First-principles data

1. SiH2Cl2 adsorbed on InP(100)-(2×2), ending in P dimers with one H each, coverage 0.72 per nm², intact: r²SCAN+rVV10 in VASP (remark: not checked against measurements; at best metastable, as a reacted form is lower in r2SCAN+rVV10) adsorption energy (negative if bound) -0.51 eV
2. RuH2(PF3)4 adsorbed on Ru(0001) with a precoverage of 5.7 NH nm⁻², 1.59 nm² cell: rev-vdW-DF2 (remark: this method missed its lab check on clean surfaces; an adsorbed state may be short-lived; only a state on top of the layer, and a chemisorbed one may have been missed; it may split as it lands) adsorption energy E_ads (negative = bound) -0.66 eV
3. SiH2Cl2 adsorbed on Si-terminated Mo3Si(110) precovered with 17.0 O per nm², 1.35 nm² cell: optB88-vdW//rev-vdW-DF2 (remark: the same calculation in rev-vdW-DF2 missed its lab check on clean surfaces; the surface itself rearranges; the layer rearranges into a lower form than its reference; it may split as it lands; the search may have missed a lower arrangement of the layer; may include a further rebuilding of the surface) adsorption energy E_ads (negative = bound) -0.53 eV
4. B2H6 adsorbed on hydroxylated β-Ga2O3(010) with 5.8 terminal OH and 5.8 bridging OH per nm², coverage 0.73 per nm², intact: rev-vdW-DF2//r²SCAN+rVV10 (remark: not checked against measurements) adsorption energy (negative if bound) -0.38 eV
5. NiCl2 on Ni/Si-terminated NiSi(111) with 6.9 preadsorbed Cl atoms/nm², 1.16 nm² cell: rev-vdW-DF2 (remark: this method missed its lab check on clean surfaces; the layer rearranges into a higher form than its reference, and a lower one may exist) adsorption energy E_ads (negative = bound) -2.49 eV
6. Ir(acac)3 adsorbed on Ir(111) precovered with 3.7 CH3 per nm², 1.61 nm² cell, acac: acetylacetonate: r²SCAN+rVV10//rev-vdW-DF2 (remark: the same calculation in rev-vdW-DF2 missed its lab check on clean surfaces) adsorption energy E_ads (negative = bound) -2.36 eV, coverage-induced change in adsorption energy from the clean surface (positive if weaker) 0.69 eV
7. Al/Ru-terminated RuAl(110) with adsorbed cyclo-CH2CH2CH2CH2CH2CH2: optB88-vdW//rev-vdW-DF2 (remark: the same calculation in rev-vdW-DF2 missed its lab check) adsorption energy E_ads (negative = bound) -0.83 eV, energy of formation from CH4(g) and H2(g) 3.00 eV
8. WF6 adsorbed on GaAs(110) with one OH on each top Ga and one H on each top As, coverage 0.74 per nm², intact: rev-vdW-DF2//r²SCAN+rVV10 (remark: not checked against measurements; the surface is metastable, as it has a lower form; at best metastable, as a reacted form is lower in r2SCAN+rVV10) adsorption energy (negative if bound) -0.86 eV
9. N* on Co(0001) with 1 ML H* in fcc hollows, coverage 1.19 per nm²: RPBE (remark: not checked against measurements; at best metastable, as a reacted form is lower in r2SCAN+rVV10) adsorption energy (negative if bound) -3.63 eV, ΔE_ads relative to ½ N2(g) 1.44 eV
10. ClF3 on the bare In0.5Ga0.5As(110) surface, coverage 0.69 per nm², intact: HSE06-D3//r²SCAN+rVV10 (remark: the same calculation in r2SCAN+rVV10 missed its lab check; partly dissociated, with a bond stretched by over 18%; the alloy is an ordered stand-in; at best metastable, as a reacted form is lower in r2SCAN+rVV10) adsorption energy (negative if bound) -0.99 eV
11. Ti(CH3)Cl3 adsorbed on Al-terminated γ-TiAl(110) precovered with 17.5 Al per nm², 1.37 nm² cell: optB88-vdW//rev-vdW-DF2 (remark: the same calculation in rev-vdW-DF2 missed its lab check on clean surfaces) adsorption energy E_ads (negative = bound) -0.57 eV
12. N2O adsorbed on bare Al(111), coverage 0.91 per nm², intact: r²SCAN+rVV10 (remark: this method missed its lab check; at best metastable, as a reacted form is lower in r2SCAN+rVV10) adsorption energy (negative if bound) -1.40 eV
13. Al(CH3)I2 adsorbed on Al/Cu-terminated η2-CuAl(001) (axes b < c < a): RPBE//rev-vdW-DF2 (remark: the same calculation in rev-vdW-DF2 missed its lab check) adsorption energy E_ads (negative = bound) -1.29 eV, formation energy w.r.t. Al(s) + CH4(g) + HI(g) + H2(g) -2.52 eV
14. Ni(dmap)2 adsorbed on Al/Ni-terminated NiAl(110) precovered with 7.3 CH3 per nm², 1.64 nm² cell, dmap: 1-dimethylamino-2-propoxide: optB88-vdW//rev-vdW-DF2 (remark: the same calculation in rev-vdW-DF2 missed its lab check on clean surfaces) adsorption energy E_ads (negative = bound) -1.08 eV
15. SiH2Cl2 adsorbate on a fluorinated wz-ZnO(0001) slab with 5.6 bridging F per nm², coverage 0.92 per nm², intact: ωB97M-V//r²SCAN+rVV10 (remark: not checked against measurements; the slab has an unscreened polarization field; at best metastable, as a reacted form is lower in r2SCAN+rVV10; a bond of the surface opens) adsorption energy (negative if bound) -1.00 eV
16. BCl3 adsorbed on fluorinated MgO(111) with 13.1 bridging F per nm², coverage 1.09 per nm², intact: HSE06-D3//r²SCAN+rVV10 (remark: not checked against measurements) adsorption energy (negative if bound) -0.46 eV